First-principles data

Task: estimate the HSE06 on r²SCAN geometries result for a Ga atom (bonded to 4 O; 3.14 Å from the defect) at interstitial H (charge -1; as H on metal; nearest metals In at 1.8 Å, Ga at 2.7 Å, Zn at 2.8 Å, Ga at 3.1 Å and In at 3.3 Å) in a-InGaZnO₄ (low density, 4.75 g/cc) (remark: such values missed their lab check; a learned potential made the glass; usually not the lowest form at this charge).
Answer: quadrupole interaction constant C_Q of the ⁷¹Ga nucleus -11.2 MHz